First-principles data

Task: estimate the rVV10 result for N incorporated on the S sublattice (N_S) (site 2 of 3) in NbW2S3Te3 (space group Cm, #8) (1 out of 9).
Answer: substitution energy 1.40 eV